Simulation summary

- LaAg₅Se₄ (No. 12): r²SCAN enthalpy of formation -0.64 eV atom⁻¹
- Fe₂CoMn₃ (No. 10), lattice fixed to that of Fe₂CoPt₃: PBEsol+DMFT largest long-lived d-shell local moment in the paramagnetic state 3.546 μ_B, largest instantaneous d-electron local moment 3.707 μ_B
- In4GeTe3 (I4/mmm): GGA-PBEsol D(E) averaged from about 0.2 eV below to about 0.2 eV above EF 0.337 states/eV per atom
- LaIr₂Zn₂ (No. 139), [100]–[001] shear strain: +1.8%: GGA-PBEsol D(E) averaged from about 0.2 eV below to about 0.2 eV above EF 0.448 states/eV per atom, E(ε) − E(0) 0.190 meV atom⁻¹, shear stress σs 0.253 GPa
- MgCdZn₂Te₄ (No. 119): sX-LDA calculated electronic band gap 0.00 eV
- Au₂MnF₆ (No. 12): optB86b-vdW (remark: doubtful: it includes the strain energy of another functional's geometry) enthalpy of formation -1.52 eV atom⁻¹
- Mg2CdZnO4 (P3m1), +2.4% biaxial strain in the (0001) plane: r²SCAN (remark: without LO-TO splitting) highest-frequency Γ mode without LO–TO splitting 604 cm⁻¹
- Mn₄C₃O (No. 65): optPBE-vdW (remark: doubtful: it includes the strain energy of another functional's geometry) enthalpy of formation -0.23 eV atom⁻¹
- MgCdHg4S6 (Cm): HSE06 d_min(S–first shell) 2.456 Å, longest S bond length in the first coordination shell 2.576 Å
- Sr₂RhPtSi₂ (No. 115), lattice fixed to that of Sr₂RhCoSi₂: SCAN calculated electronic band gap 0.00 eV
- ZrCo2P2 (P-3m1): MACE-MPA-0 (machine-learned potential) enthalpy of formation -0.92 eV atom⁻¹
- Hf4Zr2FeAs2 (Amm2), -1% uniaxial strain along [010]: SOGGA V/N 18.1 Å3/atom
- ordered In₀.₂₅Al₀.₇₅S (No. 186): MACE-MPA-0+D3(BJ) (machine-learned potential) elastic tensor component C44 8.98 GPa, Poisson's ratio (Voigt–Reuss–Hill average) 0.266
- BaPbBr (No. 166): vdW-DF3-opt1 GH 12.22 GPa, VRH-averaged elastic modulus E 32.38 GPa, elastic tensor component C11 48.08 GPa, elastic tensor component C12 29.09 GPa, elastic tensor component C13 22.98 GPa, elastic tensor component C33 36.21 GPa
- ordered Zn₀.₅Mg₀.₅Se (No. 26): DD-r2SCANH calculated Eg^dir 3.484 eV
- KFeSe₂ (No. 15), -1.5% isotropic strain within the (001) plane: TASK net magnetization 0.00 Bohr magnetons per atom
- Cu3P (Pm-3m): evGW0@PBEsol calculated electronic band gap 0.99 eV
- HgZnSeTe (No. 5), P1 configuration, 50% heteroatomic pairs: r2SCANh calculated electronic band gap 0.87 eV
- Fe7Al (Fm-3m): SevenNet-0 (machine-learned potential) enthalpy of formation -0.06 eV atom⁻¹
- HfTiNi₂Si₂ (No. 38): r²SCAN D(E) averaged from about 0.2 eV below to about 0.2 eV above EF 0.521 states/eV per atom
- Ca₂BO₃F (No. 167): GGA-PBEsol elastic tensor component C33 77.06 GPa, elastic tensor component C44 2.40 GPa, Poisson's ratio (Voigt–Reuss–Hill average) 0.429
- Ti6C3N2 (C2/m): GGA-PBEsol enthalpy of formation -1.35 eV atom⁻¹
- MgCd₂Zn₄Te₇ (No. 160): AK13 directional harmonic mean hole mass ⟨1/mh*⟩⁻¹ 0.451 mₑ
- Hf₂ScN (No. 194): PET-OMat-S (machine-learned potential) lowest Γ-point phonon frequency excluding acoustic modes (imaginary reported as negative) 32.25 cm⁻¹